Calculated properties

Calculations on an In atom (bonded to 5 O; 3.31 Å from the defect) at interstitial H (charge -1; as a hydroxyl; nearest metals Zn at 2.4 Å, Zn at 2.6 Å, In at 2.8 Å, Zn at 3.2 Å and In at 3.3 Å) in InGaZnO4 in a low-density amorphous state at 5.53 g/cm³ with LAK on r2SCAN geometries (remark: such values missed their lab check, which had only other elements; a learned potential made the glass; metals trap two of the electrons, and in HSE06 such forms are almost never as stable as charge +1) yield a quadrupole coupling C_Q of ¹¹⁵In of -168 MHz.
With r²SCAN, we obtain for an In atom (neighbours O at 2.04, 2.10, 2.17 and 2.33 Å; H at 1.80 and 2.35 Å; nearest metal Zn at 2.98 Å; 1.8 Å from the defect) at an O vacancy holding two H (charge 0; as two H on metals; the missing O was bonded to 3 In; nearest metals In at 2.0 Å, In at 2.3 Å, In at 2.8 Å, Zn at 3.5 Å and Zn at 3.6 Å) in amorphous In-Zn oxide (In:Zn = 1:5) (remark: such values missed their lab check, which had only other elements; a learned potential made the glass) a quadrupole coupling C_Q of ¹¹⁵In of 376 MHz and a field-gradient asymmetry η of 0.36.
With r2SCAN with semicore states, we obtain for an In atom (bonded to 6 O at 2.08 to 2.26 Å) in glassy In2O3 (defect-free, quenched sample 4) (remark: such values missed their lab check, which had only other elements; a learned potential made the glass) a quadrupole coupling C_Q of ¹¹⁵In of -117 MHz.
With r²SCAN, we obtain for an In atom (bonded to 6 O; to 5 O without the defect; 3.50 Å from the defect) at an O vacancy holding one H (charge +1; as H on metal; the missing O was bonded to 4 In; nearest metals In at 2.0 Å, In at 2.1 Å, In at 2.2 Å, In at 2.8 Å and In at 3.7 Å) in amorphous mixed oxide of indium, gallium and zinc in the atomic proportions 4:1:1 (remark: such values missed their lab check, which had only other elements; a learned potential made the glass) a quadrupole coupling C_Q of ¹¹⁵In of -211 MHz and a field-gradient asymmetry η of 0.42.
With LAK on r2SCAN geometries, we obtain for an In atom (bonded to 5 O; 3.04 Å from the defect) at an O vacancy holding two H (charge +2; as one H on metal and a hydroxyl; the missing O was bonded to 3 In and 1 Zn; nearest metals In at 2.1 Å, In at 2.1 Å, In at 2.6 Å, Zn at 2.7 Å and In at 3.6 Å) in amorphous In-Ga-Zn oxide (In:Ga:Zn = 5:1:3) (remark: such values missed their lab check, which had only other elements; a learned potential made the glass; includes a lasting rearrangement of the glass) a quadrupole coupling C_Q of ¹¹⁵In of -278 MHz.
Calculations on an In atom (bonded to 6 O; 3.40 Å from the defect) at an O vacancy holding one H (charge +1; as H on metal; the missing O was bonded to 2 In, 1 Ga and 1 Zn; nearest metals Ga at 1.9 Å, In at 2.4 Å, In at 2.5 Å, Zn at 2.6 Å and In at 3.4 Å) in amorphous mixed oxide of indium, gallium and zinc in the atomic proportions 3:1:1 with LAK on r2SCAN geometries (remark: such values missed their lab check, which had only other elements; a learned potential made the glass) yield a quadrupole coupling C_Q of ¹¹⁵In of -248 MHz.
Calculations on an In atom (bonded to 5 O; 2.02 Å from the defect) at an O vacancy (charge +2; the missing O was bonded to 4 In; nearest metals In at 2.0 Å, In at 2.1 Å, In at 2.3 Å, In at 2.6 Å and In at 3.4 Å) in amorphous indium-zinc oxide (2:1 In:Zn) with HSE06 on r2SCAN geometries (remark: such values missed their lab check, which had only other elements; a learned potential made the glass) yield a quadrupole coupling C_Q of ¹¹⁵In of 258 MHz.
With r2SCAN with semicore states, we obtain for an In atom (bonded to 6 O at 2.01 to 2.56 Å) in amorphous mixed oxide of indium, gallium and zinc in the atomic proportions 10:1:1 (defect-free, quenched sample 4) (remark: such values missed their lab check, which had only other elements; a learned potential made the glass) a quadrupole coupling C_Q of ¹¹⁵In of 344 MHz.
Calculations on an In atom (bonded to 4 O and 1 H; to 5 O without the defect; 1.86 Å from the defect) at an O vacancy holding one H (charge +1; as H on metal; the missing O was bonded to 1 In and 3 Zn; nearest metals Zn at 1.9 Å, In at 2.1 Å, Zn at 2.3 Å, Zn at 2.8 Å and Zn at 3.2 Å) in amorphous indium-zinc oxide (1:3 In:Zn) with r²SCAN (remark: such values missed their lab check, which had only other elements; a learned potential made the glass) yield a quadrupole coupling C_Q of ¹¹⁵In of -274 MHz and a field-gradient asymmetry η of 0.24.
Calculations on an In atom (with a share of the trapped electrons; neighbours O at 2.09, 2.17, 2.25 and 2.40 Å; nearest metal Zn at 2.67 Å; 3.27 Å from the defect) at interstitial H (charge -1; as a hydroxyl; nearest metals Ga at 2.4 Å, Zn at 2.6 Å, In at 2.9 Å, Zn at 3.0 Å and Zn at 3.0 Å) in amorphous mixed oxide of indium, gallium and zinc in the atomic proportions 1:3:2 with HSE06 on r2SCAN geometries (remark: such values missed their lab check, which had only other elements; a learned potential made the glass; metals trap two of the electrons, and in HSE06 such forms are almost never as stable as charge +1; includes a lasting rearrangement of the glass; the sign means little, as η is near 1) yield a quadrupole coupling C_Q of ¹¹⁵In of -205 MHz and a field-gradient asymmetry η of 0.94.
Calculations on an In atom (bonded to 4 O; to 5 O without the defect; 2.14 Å from the defect) at an O vacancy (charge 0; the missing O was bonded to 4 In; nearest metals In at 1.7 Å, In at 2.1 Å, In at 2.2 Å, In at 2.4 Å and Ga at 3.4 Å) in amorphous mixed oxide of indium, gallium and zinc in the atomic proportions 3:1:2 with HSE06 on r2SCAN geometries (remark: such values missed their lab check, which had only other elements; a learned potential made the glass; includes a lasting rearrangement of the glass) yield a quadrupole coupling C_Q of ¹¹⁵In of 200 MHz.
Calculations on an In atom (bonded to 5 O and 1 H; to 6 O without the defect; 1.92 Å from the defect) at an O vacancy holding one H (charge +1; as H on metal; the missing O was bonded to 2 In, 1 Ga and 1 Zn; nearest metals Ga at 1.8 Å, In at 2.1 Å, Zn at 2.5 Å, In at 2.5 Å and In at 3.6 Å) in amorphous mixed oxide of indium, gallium and zinc in the atomic proportions 2:3:1 with LAK on r2SCAN geometries (remark: such values missed their lab check, which had only other elements; a learned potential made the glass; the sign means little, as η is near 1) yield a quadrupole coupling C_Q of ¹¹⁵In of 170 MHz.
Calculations on an In atom (bonded to 5 O; 2.78 Å from the defect) at an O vacancy holding one H (charge -1; as H on metal; the missing O was bonded to 1 In, 1 Ga and 1 Zn; nearest metals Zn at 1.8 Å, In at 1.8 Å, In at 2.8 Å, In at 2.9 Å and Ga at 3.1 Å) in amorphous In-Ga-Zn oxide (In:Ga:Zn = 4:2:3) with LAK on r2SCAN geometries (remark: such values missed their lab check, which had only other elements; a learned potential made the glass; metals trap two of the electrons, and in HSE06 such forms are almost never as stable as charge +1) yield a quadrupole coupling C_Q of ¹¹⁵In of 347 MHz.
Calculations on an In atom (bonded to 5 O; to 6 O without the defect; 2.40 Å from the defect) at an O vacancy (charge 0; the missing O was bonded to 3 In and 1 Ga; nearest metals Ga at 1.6 Å, In at 1.9 Å, In at 2.4 Å, In at 2.5 Å and In at 3.7 Å) in amorphous In-Ga oxide (In:Ga = 3:1) with HSE06 on r2SCAN geometries (remark: such values missed their lab check, which had only other elements; a learned potential made the glass) yield a quadrupole coupling C_Q of ¹¹⁵In of 161 MHz.
With HSE06 on r2SCAN geometries, we obtain for an In atom (bonded to 6 O; 3.49 Å from the defect) at interstitial H (charge +1; as a hydroxyl; nearest metals Ga at 2.5 Å, Ga at 2.6 Å, Ga at 2.6 Å, In at 2.8 Å and In at 2.9 Å) in amorphous In-Ga oxide (In:Ga = 2:1) (remark: such values missed their lab check, which had only other elements; a learned potential made the glass) a quadrupole coupling C_Q of ¹¹⁵In of -164 MHz.
With LAK on r2SCAN geometries, we obtain for an In atom (bonded to 6 O; 3.92 Å from the defect) at an O vacancy holding one H (charge -1; as H on metal; the missing O was bonded to 3 In and 1 Zn; nearest metals In at 2.0 Å, In at 2.1 Å, Zn at 2.3 Å, In at 2.5 Å and Zn at 3.3 Å) in amorphous mixed oxide of indium, gallium and zinc in the atomic proportions 2:1:1 (remark: such values missed their lab check, which had only other elements; a learned potential made the glass; it may ionize in a larger cell; metals trap two of the electrons, and in HSE06 such forms are almost never as stable as charge +1; includes a lasting rearrangement of the glass) a quadrupole coupling C_Q of ¹¹⁵In of -258 MHz.
Calculations on an In atom (bonded to 6 O; 3.92 Å from the defect) at interstitial H (charge -1; as H on metal; nearest metals Zn at 1.6 Å, Zn at 1.9 Å, Zn at 2.1 Å, Zn at 2.3 Å and Zn at 3.0 Å) in amorphous In-Ga-Zn oxide (In:Ga:Zn = 2:1:3) with LAK on r2SCAN geometries (remark: such values missed their lab check, which had only other elements; a learned potential made the glass; usually not the lowest form at this charge) yield a quadrupole coupling C_Q of ¹¹⁵In of -127 MHz.
With r²SCAN, we obtain for an In atom (neighbours O at 2.06, 2.17, 2.22 and 2.34 Å; H at 1.93 and 1.94 Å; nearest metal In at 2.88 Å; 1.93 Å from the defect) at an O vacancy holding two H (charge 0; as two H on metals; the missing O was bonded to 2 In and 2 Zn; nearest metals In at 2.2 Å, In at 2.2 Å, Zn at 2.6 Å, Zn at 3.1 Å and In at 3.7 Å) in amorphous mixed oxide of indium, gallium and zinc in the atomic proportions 2:1:2 (remark: such values missed their lab check, which had only other elements; a learned potential made the glass; the sign means little, as η is near 1) a quadrupole coupling C_Q of ¹¹⁵In of -216 MHz and a field-gradient asymmetry η of 0.99.